First-principles data

We ran vdW-DF-cx on Al3N2P (space group P3m1) and found that its heat of formation is -1.0 eV/atom.
When the Bi-In compound BiIn (space group P4/mmm) is calculated with GGA-PBE (remark: doubtful), the mean magnitude of the group velocity on the Fermi surface is 9.274 10⁵ m/s.